Computed values

Ca3IrN3 in Cmcm was studied in r2SCAN meta-GGA (remark: without LO-TO splitting), where its highest zone-center phonon frequency equals 764 cm⁻¹.
SrRuIrO6 in P312 was studied in r2SCAN meta-GGA (remark: without LO-TO splitting), where its highest zone-center phonon frequency equals 658 cm⁻¹.
Within r2SCAN meta-GGA, α-NaFeO2-type SrHfN2 in R-3m (remark: without LO-TO splitting) is found to have a highest zone-center phonon frequency of 615 cm⁻¹.
Within r2SCAN meta-GGA, NdP3O9 in C222_1 (remark: without LO-TO splitting) is found to have a highest zone-center phonon frequency of 1281 cm⁻¹.
Na2AuAs in Cmcm was studied in r2SCAN meta-GGA (remark: without LO-TO splitting), where its highest zone-center phonon frequency equals 232 cm⁻¹.
Within r2SCAN meta-GGA, Bi6TeO12 in R-3 (remark: without LO-TO splitting) is found to have a highest zone-center phonon frequency of 706 cm⁻¹.
NiSO4 in P2_1/m was studied in r2SCAN+U+rVV10 (remark: without LO-TO splitting), where its highest zone-center phonon frequency equals 1232 cm⁻¹.
Cs2VO(P2O7) in Pnma was studied in r2SCAN+U (remark: without LO-TO splitting), where its highest zone-center phonon frequency equals 1255 cm⁻¹.
Within r2SCAN+U, cryolite-type Na3VF6 (remark: without LO-TO splitting) is found to have a highest zone-center phonon frequency of 545 cm⁻¹.
Al2Ge2O7 in C2/m was studied in r2SCAN meta-GGA (remark: has imaginary modes; without LO-TO splitting), where its highest zone-center phonon frequency equals 1138 cm⁻¹.
Y3Al2 in P4_2/mnm was studied in r2SCAN meta-GGA (remark: without LO-TO splitting), where its highest zone-center phonon frequency equals 299 cm⁻¹.
Within r2SCAN+rVV10, Cd4TeSeS2 in I-42m (remark: without LO-TO splitting) is found to have a highest zone-center phonon frequency of 271 cm⁻¹.
Within r2SCAN meta-GGA, rhombohedral Cr2Se3 in R-3 (remark: without LO-TO splitting) is found to have a highest zone-center phonon frequency of 287 cm⁻¹.
wurtzite MgTe in P63mc was studied in r2SCAN+rVV10 (remark: without LO-TO splitting), where its highest zone-center phonon frequency equals 268 cm⁻¹.
Within r2SCAN meta-GGA, La2CuSnO6 in P21/m (remark: without LO-TO splitting) is found to have a highest zone-center phonon frequency of 700 cm⁻¹.
LaMg2NbN4 in Pmn21 was studied in r2SCAN meta-GGA (remark: without LO-TO splitting), where its highest zone-center phonon frequency equals 816 cm⁻¹.
Within r2SCAN+U, Ca2CrVO7 in Cm (remark: without LO-TO splitting) is found to have a highest zone-center phonon frequency of 923 cm⁻¹.
Hf4CN3 in R-3m was studied in r2SCAN meta-GGA (remark: without LO-TO splitting), where its highest zone-center phonon frequency equals 621 cm⁻¹.
La2InO2 in I4/mmm was studied in r2SCAN meta-GGA (remark: without LO-TO splitting), where its highest zone-center phonon frequency equals 416 cm⁻¹.
MgB4O7 in Cmcm was studied in r2SCAN meta-GGA (remark: without LO-TO splitting), where its highest zone-center phonon frequency equals 1202 cm⁻¹.
Ba2YTaS6 in Fm-3m was studied in r2SCAN+rVV10 (remark: has imaginary modes; without LO-TO splitting), where its highest zone-center phonon frequency equals 472 cm⁻¹.
alpha-Ca(BH4)2 in Fddd was studied in r2SCAN meta-GGA (remark: has imaginary modes; without LO-TO splitting), where its highest zone-center phonon frequency equals 2471 cm⁻¹.
Within r2SCAN meta-GGA, Ca9O2F14 in P-3 (remark: without LO-TO splitting) is found to have a highest zone-center phonon frequency of 535 cm⁻¹.
Within r2SCAN+U, FeHfF6 in Immm (remark: has imaginary modes; without LO-TO splitting) is found to have a highest zone-center phonon frequency of 665 cm⁻¹.